Simulation summary

* Cu₂GeS₃ [Cm]: LDA density of states within about 0.4 eV of the Fermi level 0.146 states/eV per atom
* Cu3AsS4 [P-43m], Nb substituting for Cu, 1 in 12: r2SCAN (remark: doubtful: the average over energy may be far from the value at the Fermi level itself, and can even change the other way) density of states within about 0.4 eV of the Fermi level 0.313 states/eV per atom
* L10 NbIr, bismuth replacing iridium, 1-in-16 replacement: HSE06 density of states within about 0.4 eV of the Fermi level 0.555 states/eV per atom
* Fe-Al compound FeAl₆ [Cmcm], cadmium replacing aluminum (site 1 of 3), 1-in-24 replacement: PBEsol substitution energy 0.67 eV
* TaSn₃S₂Se₆ [P3m1], neutral vacant sulfur site (next to 3 Ta), 36-atom supercell: r2SCAN+D3(BJ) mean outward shift of the defect site's first shell of neighbours 0.429 Å, largest shift of a host atom 0.465 Å
* Mg2B [P-3m1], (11-20) surface, 9.4 Å film: MGGAC density of states within about 0.2 eV of the Fermi level 0.349 states/eV per atom
* NaAgGaAlO₄ [I-4]: r2SCAN (remark: doubtful) hole mass (harmonic mean over directions) 2.471 m_e
* Ba₂SnTe₃ (barium tin telluride) [C2/c], (001) face, thickness t = 13.6 Å: PET-OMAD-S (machine-learned potential) surface energy 0.30 J/m2
* PdPtGe [P3m1]: PBEsol bulk modulus 164 GPa
* ScBiSb₂S₆ [Cm]: rev-vdW-DF2 volume 23.2 Å³/atom
* Sr-Pt-Cu-Al compound SrPtCuAl₅ [Imm2]: HSE06 density of states within about 0.2 eV of the Fermi level 0.231 states/eV per atom
* ordered Ba₀.₇₅Sr₀.₂₅Mg [P4/mmm], neutral vacant barium site (14-fold site), relative to the pure elements, supercell of 32 atoms: HSE06 (remark: doubtful: it includes the strain energy of another functional's geometry) defect formation energy 1.58 eV
* KLuO2 [P63/mmc], neutral H interstitial, 32-atom cell: RS-DDH calculated widest gap near the Fermi level 4.023 eV, calculated gap between filled and empty levels 1.642 eV, net spin moment of the cell 1 μB, largest spin moment on one atom 0.100 μB
* Nb4MoCN4 [P3m1], Hf substituting for Nb (site 2 of 4), 1 in 16: HSE06 substitution energy 0.20 eV
* Pt-Ni-Zn compound Pt₆NiZn₂ [Fmmm], neutral vacant platinum site (next to 1 Ni, 8 Pt and 3 Zn), relative to the pure elements, supercell of 27 atoms: HSE06 (remark: doubtful: it includes the strain energy of another functional's geometry) defect formation energy 1.52 eV
* BaCaCoN2 [C2/m]: MACE-MPA-0 (machine-learned potential) bulk modulus 46 GPa
* Ga₃P₂As [P3m1], neutral arsenic antisite on the gallium site (site 4 of 6), 48-atom supercell: HSE06 calculated widest gap near the Fermi level 0.519 eV, calculated gap between filled and empty levels 0.519 eV
* Ni-Zn-Al compound NiZn₂Al₆ [P31m], neutral nickel antisite on the aluminum site (4-fold site), 27-atom supercell: r2SCAN mean outward shift of the defect site's first shell of neighbours 0.031 Å, largest shift of a host atom 0.429 Å
* ordered ZnCl₁.₅Br₀.₅ [Pmm2]: HSE06+D3 calculated widest gap near the Fermi level 4.375 eV, calculated gap between filled and empty levels 4.375 eV
* LiScPdSn [F-43m], neutral Sn vacancy, 32-atom cell, from the pure elements: LDA defect formation energy 4.13 eV
* rutile MoO2 [P42/mnm]: SCAN+rVV10 density of states within about 0.2 eV of the Fermi level 0.304 states/eV per atom
* L12 NbRu3 [Pm-3m], Li substituting for Ru, 1 in 24: PBEsol density of states within about 0.4 eV of the Fermi level 1.045 states/eV per atom
* NbSe2IBr [P-1]: HSE12s calculated smallest direct gap 1.802 eV
* V-Al-Sn compound V₆AlSn [Pm-3], indium replacing aluminum, 1-in-4 replacement: PBEsol substitution energy 0.87 eV